When Ir2FeMo [No. 47] (keeping the CrFeIr2 lattice) is calculated with AM05, the total magnetic moment per atom is 0.5 Bohr magnetons per atom. We ran LDA on RuK2F6 [No. 164] and found that its total magnetic moment per atom is 0.2 Bohr magnetons per atom. We ran HSE on Fe6SiN2 [P-31m] (at 15 GPa) and found that its total magnetic moment per atom is 1.4 Bohr magnetons per atom. When Ni7Ge [No. 187] (under biaxial strain of +3.6% in the (0001) plane, other dimensions fixed) is calculated with GGA-PBEsol, the total magnetic moment per atom is 0.3 Bohr magnetons per atom. We ran v2-sregTM on Ir4Mn5 [No. 139] (6 GPa) (remark: not the ground state; doubtful: the run may have ended in a false, metastable or unconverged electronic or spin state) and found that its total magnetic moment per atom is 0.5 Bohr magnetons per atom. When Co3PtCu3 [R3m] is calculated with WC, the total magnetic moment per atom is 0.7 Bohr magnetons per atom. When NiFe3 [No. 71] (keeping the Fe3Pt lattice) is calculated with GGA-PBEsol, the total magnetic moment per atom is 2.2 Bohr magnetons per atom. When Ag3Cr [No. 221] is calculated with GGA-PBEsol, the total magnetic moment per atom is 1.1 Bohr magnetons per atom. We ran HSE on MnLaSb2 [No. 129] and found that its total magnetic moment per atom is 0.0 Bohr magnetons per atom. We ran GGA-PBEsol on CrNi2Sn [Pm-3m] (remark: not the ground state) and found that its total magnetic moment per atom is 0.6 Bohr magnetons per atom. When Ni2Pt3Fe4 [No. 12] is calculated with BEEF-vdW, the total magnetic moment per atom is 1.5 Bohr magnetons per atom. We ran GGA-PBEsol on Ni5Pt6Mn [No. 71] (remark: doubtful: two programs disagree under PBEsol) and found that its total magnetic moment per atom is 0.7 Bohr magnetons per atom. We ran r²SCAN on Ni9CrSc2 [No. 123] (+1.5% uniaxial deformation along [001]) and found that its total magnetic moment per atom is 0.1 Bohr magnetons per atom. When K2OsBr6 [Fm-3m] (+2% uniaxial strain along [111]) is calculated with r²SCAN, the total magnetic moment per atom is 0.2 Bohr magnetons per atom. When Sn3Au3CoIn2 [No. 156] (keeping the In2AgAu3Sn3 lattice) is calculated with HSE, the total magnetic moment per atom is 0.3 Bohr magnetons per atom. When Al3RuCo4 [No. 99] is calculated with AM05, the total magnetic moment per atom is 0.6 Bohr magnetons per atom.